DFT results

the anatase polymorph of TiO2 doped substitutionally with 1 Sc (for Ti) and interstitially with 1 Li per 8 formula units (relaxed to zero stress, lowest-energy configuration sampled, SG P1) was studied in r2SCAN+rVV10 (remark: not checked against measurements), where its average length of the bonds to titanium equals 1.949 Å, its effective number of nearest neighbors around Ti equals 5.9, its average length of the bonds to scandium equals 2.065 Å, its effective number of nearest neighbors around Sc equals 5.9, its average length of the bonds to lithium equals 1.958 Å and its effective number of nearest neighbors around Li equals 4.7.
Within r2SCAN+rVV10, a rutile-type TiO2–GeO2 superlattice with (100) interfaces (P2/m phase, 7/1 cation-layer periodicity, no external stress) (remark: not checked against measurements) is found to have an average length of the bonds to titanium of 1.952 Å, a shortest bond distance involving titanium of 1.922 Å, an effective number of nearest neighbors around Ti of 6, a maximum Ti displacement from the ideal position of 0.07 Å, an average length of the bonds to germanium of 1.905 Å and a shortest bond distance involving germanium of 1.888 Å.
Within r2SCAN+rVV10, oxygen-deficient brookite TiO2 with 1 O vacancy and 1 Ti-site Pb per 16 f.u. (relaxed to zero stress, lowest-energy configuration sampled, SG P1) (remark: not checked against measurements; the brookite cell is partly reconstructed; the brookite cell's phonons weren't tested) is found to have an average length of the bonds to titanium of 1.933 Å, an effective number of nearest neighbors around Ti of 5.5, an average length of the bonds to lead of 2.329 Å and an effective number of nearest neighbors around Pb of 4.2.
Within r2SCAN+rVV10, TiO2 in the anatase structure with Ti-site substitution of 1 Si per 8 f.u. (space group P-42m, zero stress) (remark: not checked against measurements) is found to have an average length of the bonds to titanium of 1.940 Å, an effective number of nearest neighbors around Ti of 5.9, an average length of the bonds to silicon of 1.801 Å and an effective number of nearest neighbors around Si of 6.